Computed values

crystal, system, method, remark, oxygen-17 quadrupolar coupling C_Q [MHz]
InGaZnO4 in the amorphous phase, "O atom (bonded to 1 In and 2 Ga; 2.57 Å from the defect) at interstitial H (charge -1; as H on metal; nearest metals Zn at 1.7 Å, Ga at 1.9 Å, In at 3.0 Å, In at 3.3 Å and Zn at 3.4 Å)", LAK on r²SCAN geometries, such values missed their lab check; a learned potential made the glass; usually not the lowest form at this charge, 5.31